Computed values

We ran DFT (r2SCAN) on Ru2LaP2 (I4/mmm, no. 139) ((110) in-plane biaxial strain of -1.2%) and found that its out-of-plane strain normal to (110) is 0.504 %.

We ran r2SCAN+SOC on Sn3CGe2 (P3m1, no. 156) and found that its formation enthalpy is 0.5 eV per atom.

When ordered Ga0.875Al0.125N (Cm, no. 8) is calculated with DFT (LDA), the calculated electronic band gap is 1.9 eV.

When MoSSe (P3m1, no. 156) (+1% (0001) biaxial strain, out-of-plane dimension fixed) is calculated with GFN1-xTB (tight binding) (remark: doubtful: it relaxed to a cell whose proportions differ from the given one's by over 8%), the strain energy E_s is 2.021 meV atom⁻¹ and the mean biaxial stress (tension positive) is 1.649 GPa.

We ran optB88-vdW on germanium (Ge) (P4_32_12, no. 96) (remark: doubtful) and found that its relative total energy (P63/mmc phase taken as zero) is 101.7 meV atom⁻¹.

When L10 GaTi (uniaxially strained by +1.2% along [001]) is calculated with DFT-PBEsol (remark: without LO-TO splitting), the highest Γ-point phonon frequency is 267 cm⁻¹.

When YHfN2 (P4/mmm) (on the lattice of LaHfN2) is calculated with SCAN, the DOS within ~0.2 eV of E_F is 0.227 states/eV per atom and the average band velocity magnitude at E_F is 8.694 10⁵ m/s.

When Sn2VMoS8 (C2/m, no. 12) is calculated with DFT-PBEsol, the cell volume per atom is 21 Å^3/atom.

When TlGaPAs (Pmm2) (-1.5% biaxial strain in the (001) plane) is calculated with MACE-MPA-0 (machine-learned potential), the cell volume per atom is 25 Å^3/atom.

When HfWO5 (Pm) is calculated with MACE-MPA-0 (machine-learned potential), the cell volume per atom is 13 Å^3/atom.

When ReMoS4 (P-6m2, no. 187) (at a pressure of 2 GPa) is calculated with rev-vdW-DF2, the cell volume per atom is 17 Å^3/atom.

We ran PET-OMAD-S (machine-learned potential) on Ti2V2CN (C2/m) (+0.5% biaxial strain in the (001) plane) and found that its strain energy E_s is 0.820 meV atom⁻¹ and its mean biaxial stress (tension positive) is 2.370 GPa.

When SnIn5 (R32, no. 155) is calculated with PW91, the cell volume per atom is 28 Å^3/atom.

When rock-salt CsBr (Fm-3m) is calculated with PET-OMat-S+D3(BJ) (machine-learned potential), the cell volume per atom is 48 Å^3/atom.

When WSSe (P-3m1, no. 164) (uniaxially strained by +2% along [11-20]) is calculated with DFT (LDA), the directional harmonic mean hole mass ⟨1/m_h*⟩⁻¹ is 0.715 m_0.

When Sr2PbTiO6 (P4/mmm) is calculated with MACE-MPA-0 (machine-learned potential), the G_H is 73.83 GPa, the E_VRH is 186.4 GPa, the elastic constant C11 is 250.9 GPa, the elastic constant C12 is 70.75 GPa, the elastic constant C13 is 70.17 GPa and the elastic constant C33 is 254.8 GPa.

When gray antimony (Sb) ((0001) in-plane biaxial strain of -2%) is calculated with DFT-PBEsol (remark: doubtful), the DOS within ~0.2 eV of E_F is 0.172 states/eV per atom.

When ZnCd2MgO4 (P3m1, no. 156) is calculated with SevenNet-l3i5 (machine-learned potential) (remark: without LO-TO splitting), the highest Γ-point phonon frequency is 563 cm⁻¹.

Experimentally, MnF2 (P42/mnm) has a band gap of 9.0 eV (rutile) and an ordered moment of 5 μB (rutile, for Mn). We ran PBE0 on rutile manganese difluoride and found that its calculated lowest direct band-gap energy E_dir is 5.673 eV and its maximum local spin moment is 4.632 μB.

We ran DFT-PBE on γ-tungstic oxide (uniaxially strained by -2.4% along [100]) and found that its strain energy E_s is 1.365 meV atom⁻¹.

We ran GFN1-xTB (tight binding) on HfSi4C5 (I-4, no. 82) and found that its G_H is 87.86 GPa, its E_VRH is 226.4 GPa, its elastic constant C11 is 270.4 GPa, its elastic constant C12 is 126.0 GPa and its elastic constant C13 is 137.8 GPa.

When MoReO6 (P4mm, no. 99) (uniaxially strained by +1% along [100]) is calculated with DFT (r2SCAN), the DOS within ~0.2 eV of E_F is 0.167 states/eV per atom.

When Cd4SSe3 (P3m1) is calculated with DFT-PBEsol, the cell volume per atom is 27 Å^3/atom.

We ran SCAN on Ba3ZrTi2O9 (Pmm2) (remark: doubtful) and found that its directional harmonic mean hole mass ⟨1/m_h*⟩⁻¹ is 1.329 m_0.

When Ti5C2N3 (I4/mmm, no. 139) is calculated with DFT-PBE, the cell volume per atom is 10 Å^3/atom.

When Al4Ga2As3Sb3 (Cm, no. 8) (strained +4.5% in shear between [100] and [010]) is calculated with MACE-MPA-0 (machine-learned potential), the strain energy E_s is 6.315 meV atom⁻¹ and the shear stress σ_s is 1.694 GPa.

When B2 cobalt monoaluminide (Pm-3m, no. 221) (uniaxially strained by +1.5% along [001]) is calculated with PET-MAD-S 1.6 (machine-learned potential), the lowest optical-branch frequency at the BZ center (negative for an imaginary mode) is 348.1 cm⁻¹.

When Al3Ag (Pm-3m) is calculated with EAM (force field), the G_H is 27.52 GPa, the E_VRH is 75.38 GPa, the elastic constant C11 is 124.0 GPa, the elastic constant C12 is 82.31 GPa, the elastic constant C44 is 33.18 GPa and the ν_VRH is 0.369.

We ran DFT-PBEsol on Fe2BiAlO6 (R3, no. 146) and found that its formation enthalpy is -1.7 eV per atom.

We ran DFT-PBEsol on TiWSiGe (Pmm2, no. 25) and found that its DOS within ~0.2 eV of E_F is 0.418 states/eV per atom.

When ordered Ga1.5Al0.5O3 (Cm, no. 8) (+2% uniaxial deformation along [010], cell otherwise fixed) is calculated with DFT-PBEsol, the strain energy E_s is 3.914 meV atom⁻¹ and the σ (uniaxial, tension positive) is 6.496 GPa.

We ran DFT-PBE on RuTiBa2O6 (P4/mmm, no. 123) (cell parameters taken from Sr2TiRuO6) (remark: doubtful) and found that its spin polarization around the Fermi energy is 15.97 % and its maximum local spin moment is 0.278 μB.